| compound | system | functional | shortest bond from adsorbate Ni to surface Si [Å] | shortest bond from adsorbate Ni to surface Ni [Å] | shortest bond from adsorbate C to surface Ni [Å] | longest Ni-C bond length within the adsorbate [Å] | longest C-C bond length within the adsorbate [Å] |
|---|---|---|---|---|---|---|---|
| Ni(CH2CHCH2)Cp adsorbed on Ni/Si-terminated NiSi(111) precovered with 7.8 Ni per nm² | 1.16 nm² cell | rev-vdW-DF2 | 2.18 | 2.42 | 2.04 | 2.25 | 1.48 |